We ran a collision-limit estimate on ωB97M-V//PBE0-D3(BJ) with Lindemann falloff on the gas-phase reaction AlH(CH3)F → AlH(CH3) + F (remark: not checked against measurements) and found that its log10 of the upper limit to the rate constant in s⁻¹ at 300 °C in 100 Pa of N$_2$ is -44.2.
We ran a collision-limit estimate on CCSD(T)//PBE0-D3(BJ) with Lindemann falloff on the gas-phase reaction cyclo[C(CH3)CH2CH2CH2CH2CH] → cyclo[C(CH3)CHCH2CH2CH2CH] + H (remark: not checked against measurements) and found that its log10 of the upper limit to the rate constant in s⁻¹ at 300 °C in 100 Pa of N$_2$ is -14.9.
When the gas-phase reaction Hf(CH3O)(MeCp)2(CH3) → Hf(CH3O)(MeCp)2 + CH3 is calculated with a collision-limit estimate on r2SCAN-D4//PBE0-D3(BJ) with Lindemann falloff (remark: not checked against measurements), the log10 of the upper limit to the rate constant in s⁻¹ at 300 °C in 100 Pa of N$_2$ is -4.2.
When the gas-phase reaction Co(Me-amd)2 → Co(Me-amd)(CH3) + CH3NCNCH3 (Me-amd: N,N'-dimethylacetamidinate) is calculated with transition-state theory on ωB97M-V//PBE0-D3(BJ) with Lindemann falloff (remark: this method missed its lab check on main-group rates; a ground state's spin is unsure; a bond opens before this saddle, over an unknown barrier), the log10 of the upper limit to the rate constant in s⁻¹ at 300 °C in 100 Pa of N$_2$ is -8.1.
We ran a collision-limit estimate on r2SCAN-D4//PBE0-D3(BJ) with Lindemann falloff on the gas-phase reaction Al(CH3)2F → Al(CH3)F + CH3 (remark: not checked against measurements) and found that its log10 of the upper limit to the rate constant in s⁻¹ at 300 °C in 100 Pa of N$_2$ is -11.5.
When the gas-phase reaction AlH2Cp → AlH + CpH is calculated with transition-state theory on PBE0-D3(BJ) with Lindemann falloff (remark: the same calculation in ωB97M-V missed its lab check on main-group rates; the saddle lies below the separated products; a bond opens before this saddle, over an unknown barrier), the log10 of the upper limit to the rate constant in s⁻¹ at 300 °C in 100 Pa of N$_2$ is -5.6.
We ran a collision-limit estimate on PBE0-D3(BJ) with Lindemann falloff on the gas-phase reaction Al(CH2CHCH2)Cl2 → Al(CH2CHCH2)Cl + Cl (remark: not checked against measurements) and found that its log10 of the upper limit to the rate constant in s⁻¹ at 300 °C in 100 Pa of N$_2$ is -25.9.
We ran a collision-limit estimate on ωB97M-V//PBE0-D3(BJ) with Lindemann falloff on the gas-phase reaction CF3CHCHC(CF3)O → CF3CHCHCO + CF3 (remark: not checked against measurements) and found that its log10 of the upper limit to the rate constant in s⁻¹ at 300 °C in 100 Pa of N$_2$ is -9.6.
We ran a collision-limit estimate on ωB97M-V//PBE0-D3(BJ) with Lindemann falloff on the gas-phase reaction Al(dmap)Cl2 → Al(CH3NCH2CH(CH3)O)Cl2 + CH3 (dmap: 1-dimethylamino-2-propoxide) (remark: not checked against measurements) and found that its log10 of the upper limit to the rate constant in s⁻¹ at 300 °C in 100 Pa of N$_2$ is -10.6.
We ran a collision-limit estimate on ωB97M(2)//PBE0-D3(BJ) with Lindemann falloff on the gas-phase reaction RhCl(CO)2 → Rh(CO)2 + Cl (remark: not checked against measurements) and found that its log10 of the upper limit to the rate constant in s⁻¹ at 300 °C in 100 Pa of N$_2$ is -16.9.
When the gas-phase reaction NbBr3 → NbBr2 + Br is calculated with a collision-limit estimate on r2SCAN-D4//PBE0-D3(BJ) with Lindemann falloff (remark: not checked against measurements), the log10 of the upper limit to the rate constant in s⁻¹ at 300 °C in 100 Pa of N$_2$ is -19.3.
When the gas-phase reaction Pt(MeCp)(CH3)3 → Pt(CH3)3 + MeCp is calculated with a collision-limit estimate on r2SCAN-D4//PBE0-D3(BJ) with Lindemann falloff (remark: not checked against measurements), the log10 of the upper limit to the rate constant in s⁻¹ at 300 °C in 100 Pa of N$_2$ is -3.7.
When the gas-phase reaction Al(CH3CH(CH2)CH3)2I → Al(CH3CH(CH2)CH3)I + CH3CH(CH2)CH3 is calculated with a collision-limit estimate on ωB97M-V//PBE0-D3(BJ) with Lindemann falloff (remark: not checked against measurements), the log10 of the upper limit to the rate constant in s⁻¹ at 300 °C in 100 Pa of N$_2$ is -9.6.
When the gas-phase reaction RuCp2 → RuCp + Cp is calculated with a collision-limit estimate on ωB97M(2)//PBE0-D3(BJ) with Lindemann falloff (remark: not checked against measurements; far from the other functionals), the log10 of the upper limit to the rate constant in s⁻¹ at 300 °C in 100 Pa of N$_2$ is -35.0.
We ran a collision-limit estimate on r2SCAN-D4//PBE0-D3(BJ) with Lindemann falloff on the gas-phase reaction dmbd → CH3C(CH2)CCH2 + CH3 (dmbd: 2,3-dimethylbutadiene) (remark: not checked against measurements) and found that its log10 of the upper limit to the rate constant in s⁻¹ at 300 °C in 100 Pa of N$_2$ is -11.0.
When the gas-phase reaction Sc(N(CH3)2)3 → Sc(CH3NCH2)(N(CH3)2) + HN(CH3)2 is calculated with transition-state theory on r2SCAN-D4//PBE0-D3(BJ) with Lindemann falloff (remark: the same calculation in ωB97M-V missed its lab check on main-group rates; the saddle lies below the separated products), the log10 of the upper limit to the rate constant in s⁻¹ at 300 °C in 100 Pa of N$_2$ is -3.0.